Calculated properties

compound; symmetry; case; functional; remark; result
free-standing (010) slab of polar orthorhombic (Pca21) ZrO₂ with 6 cation layers; -; polar axis: c, adsorbed H₂O: 1 per face, cell area: 27 Å²; PBEsol on r²SCAN+rVV10 geometries; "the same calculation in r2SCAN+rVV10 missed its lab check; the bare film is only metastable"; integral adsorption energy per H₂O, starting from the uncovered film (negative for exothermic uptake) -1.731 eV
clean GaN(10-10); -; "C atom (in C4H10AlO; bonded to H, O and 2 C) of reacted AlMe2(OiPr) (split into C4H10AlO (on Ga and N) and CH3 (on Ga)), coverage = 1.01/nm2"; r²SCAN ΔSCF on r²SCAN+rVV10 geometries; "its lab check passed, but had no case like this; other products may be lower"; C 1s binding energy (referenced to the vacuum level of the adsorbate-free surface, calibrated to one measured line) 291.63 eV
(001) face of silicon (2×1 structure, rest of the surface covered with H); -; "band of the rock of GeH2 bonded to two Ge (mixed with the rock of GeH3 bonded to Ge; one mode per cell) at the reacting site after the step Ge2H6(g) → Ge2H5* + H* (at the two atoms of one dimer (bare Ge and bare Ge)), slab model with a cell area of 2.4 nm²"; rev-vdW-DF2; "not checked against measurements; the product may have lower forms"; IR band intensity per simulation cell (electric field along the surface normal) 1.0 km/mol
reaction Co(tmeda)Cl2(g) + 3 SiH3N(CH3)2(g) → CoSi2(s) + tmeda(g) + 3 HN(CH3)2(g) + SiCl2(g) + 3 H2(g); -; tmeda: tetramethylethylenediamine; RPBE//rev-vdW-DF2; this method missed its lab check, putting depositions too far uphill; "reaction energy without zero-point or thermal corrections -0.66 eV; reaction Gibbs energy at 200 °C with all gaseous species at partial pressures of 1 bar -3.00 eV; reaction Gibbs energy at 300 °C with all gaseous species at partial pressures of 1 bar -3.47 eV; reaction Gibbs energy at 400 °C with all gaseous species at partial pressures of 1 bar -3.94 eV"
F-terminated α-Al₂O₃(0001) (10.2 F/nm²); -; ligand transfer F* + BCl3 → Cl* + BFCl2, which hands Cl to a top Al atom (originally bonded to 2 O and 2 F), in-plane supercell area: 1.37 nm2; rev-vdW-DF2//r²SCAN+rVV10; "r2SCAN+rVV10 missed its lab check on barriers; a lower path may exist; the starting site has a lower form"; "activation energy from the adsorbed state 0.06 eV; ETS relative to the separated reactants -0.26 eV; reverse barrier from the adsorbed products 0.29 eV"
In-Ga-O in the amorphous phase (In:Ga at. ratio 1:2); -; "In atom (with a share of the trapped electrons; neighbours O at 2.17 and 2.18 Å; nearest metal In at 3.08 Å; 2.49 Å from the defect) at an O vacancy holding one H (charge -1; as H on metal; the missing O was bonded to 2 In and 1 Ga; nearest metals Ga at 1.6 Å, In at 2.4 Å, In at 2.5 Å, Ga at 3.2 Å and Ga at 3.4 Å)"; HSE06 ΔSCF on r²SCAN geometries; "not checked against measurements; a learned potential made the glass; metals trap two of the electrons, and in HSE06 such forms are almost never as stable as charge +1; includes a lasting rearrangement of the glass; without the cell's charged background, about 0.2 eV higher per unit of positive charge"; core-electron binding energy shift ΔCEBE of In 3d from the In mean in the defect-free film -0.36 eV
polar o-ZrO₂ with 6.25% of the cations replaced by Ho and 1.56% of the O sites left vacant as compensation; -; fully relaxed, one Zr₃₀Ho₂O₆₃ special quasirandom structure (SQS), single-domain, x_1 along the long axis and x_3 along P, with P referenced to fluorite; r2SCAN; not checked against measurements; "piezoelectric coefficient e33 -1.31 C/m2; piezoelectric coefficient e31 -1.51 C/m2; piezoelectric coefficient e32 -1.76 C/m2; piezoelectric coefficient e15 -0.23 C/m2; piezoelectric coefficient e24 0.71 C/m2"
the aqueous equilibrium [Ce(HSO4)(H2O)8]³⁺ ⇌ [Ce(SO4)(H2O)7]²⁺ + H2O + H⁺; -; ligand, in any protonation state: sulfate; PBE0-D3(BJ)/SMD//B3LYP-D4 with no outer waters and a literature proton hydration energy; "the same calculation in ωB97M-V/SMD missed its lab check; the method's mean absolute error on like measurements is 4.1 log units"; pKa (25 °C) -12.4
silica; -; Si recoil, α-quartz phase, one run, 35.7 eV primary knock-on atom with 4 bonds to O, 180 atoms, T = 0 K, initial velocity along [0.27 -1 0.73 -0.64] at 49° to one of its bond vectors, aimed 1.2 Å off the O atom 3.3 Å ahead; r²SCAN molecular dynamics; -; "E_pot(t = 36.33 fs) − E_pot(perfect crystal) 26.67 eV; E_pot(t = 56.17 fs) − E_pot(perfect crystal) 29.17 eV; E_pot(t = 81.84 fs) − E_pot(perfect crystal) 25.80 eV; E_pot(t = 124.63 fs) − E_pot(perfect crystal) 24.03 eV; E_pot(t = 185.98 fs) − E_pot(perfect crystal) 19.70 eV; E_pot(t = 275.88 fs) − E_pot(perfect crystal) 14.90 eV"
otherwise adsorbate-free AlN(10-10) surface; -; "reaction Ga(CH3)2* → GaCH3* + CH3* (decomposition of an adsorbed fragment; the group's CH3 moves to a surface Al atom that is three or more bonds from its site, and its Ga atom bonds to a surface N atom that is two bonds from its site) at two bonded surface atoms (Al-H and N-Ga(CH3)2), 1.23 nm² simulation cell"; transition-state theory on HSE06-D3(BJ)//r²SCAN+rVV10; r2SCAN+rVV10 missed its lab check on barriers; "common logarithm of the reaction rate constant over the barrier (s⁻¹) at T = 1100 °C 11.3; common logarithm of the reaction rate constant over the barrier (s⁻¹) at T = 1350 °C 11.4; common logarithm of the reaction rate constant over the barrier (s⁻¹) at T = 1600 °C 11.5"
the reaction Ir(CH2CHCHCH2)(Cp)* → Ir(Cp)* + CH2CHCHCH2* on Ir(211) precovered with 7.7 CO per nm²; -; 1.82 nm² cell; RPBE//rev-vdW-DF2; the saddle has no imaginary mode on a rigid slab; "transition-state level on the energy profile, with the gas-phase reactant as zero 1.01 eV; ΔEa,app (covered − clean), with gas-phase reference states 2.71 eV"
near-interface V_Ga, fully strained (pseudomorphic) Al₀.₂₅Ga₀.₇₅N on GaN(0001); -; 6.1 Å into the Al₀.₂₅Ga₀.₇₅N from interface 2, the N-face (000-1) of GaN against Al₀.₂₅Ga₀.₇₅N, site bonded to 4 N; HSE06; "one site in one model; the defect moves or rebonds away from this site; includes a wider rearrangement of the stack; a broken-symmetry spin state; this method missed its lab check"; effective electron correlation energy, U_eff, of the defect in charge state +1 0.04 eV
reaction MoO2(acac)2* → MoO2(CH3C(O)CHC(CH2)O)(acac)* + H* on Mo(321) precovered with 5.4 Si per nm²; -; 1.67 nm² cell, acac: acetylacetonate; harmonic transition-state theory on r²SCAN+rVV10//rev-vdW-DF2; "the same calculation in rev-vdW-DF2 missed its lab check on clean surfaces' barriers; may be too fast, as any rise to the separated fragments isn't counted"; "200 °C forward rate constant, log10(k/s⁻¹) 8.8; 300 °C forward rate constant, log10(k/s⁻¹) 9.4; 400 °C forward rate constant, log10(k/s⁻¹) 9.8; log10 of the reactive sticking probability at 300 °C 0.0"
Ga-Zn-O in the amorphous phase (Ga:Zn at. ratio 1:5); -; "Ga atom (neighbours O at 1.83, 1.89 and 1.89 Å; nearest metal Zn at 2.73 Å; 1.82 Å from the defect) with the most spin in its sphere at an O vacancy holding one H (charge 0; as H on metal; the missing O was bonded to 2 Ga and 1 Zn; nearest metals Ga at 1.8 Å, Ga at 1.8 Å, Zn at 1.9 Å, Zn at 3.3 Å and Zn at 3.4 Å)"; LAK on r²SCAN geometries; "a learned potential made the glass; it may ionize in a larger cell; this form is never the stable one in HSE06"; "s-projected atomic spin population (PAW sphere) 0.158 electrons; p-electron spin moment of the atom within its PAW sphere 0.131 electrons; d-projected spin population within the atomic PAW sphere -0.003 electrons"
hafnium oxide; Pca2₁, #29; Ti dopant on a Hf site complexed with an O self-interstitial, charge -1, spin 1/2, about C1 symmetry, nucleus: Hf with 8 O at 2.05 to 2.39 Å, 4.37 Å from the atom with the most spin; HSE06; "this charge is never the stable one; the electron may be partly the host's own; the isotropic part lacks core polarization"; "¹⁷⁷Hf HFC principal value Aii (lowest in magnitude) -1.85 MHz; ¹⁷⁷Hf HFC principal value Aii (second largest in magnitude) -1.87 MHz; ¹⁷⁷Hf principal hyperfine coupling constant (largest in magnitude) 5.56 MHz"
Ge(100)-(2×1), with one H on each dimer atom; -; reaction Ge-H* + SiH2Cl2 → Ge-Cl* + SiH3Cl (ligand's swap with surface hydrogen), 1.28 nm² cell; HSE06-D3(BJ)//r²SCAN+rVV10; not checked against measurements; "activation energy from the adsorbed state 1.33 eV; TS energy vs. separated reactants 0.90 eV; reverse barrier from the adsorbed products 1.17 eV; energetic span δE, max(Ej − Ei) with state j after state i, desorption included 1.33 eV"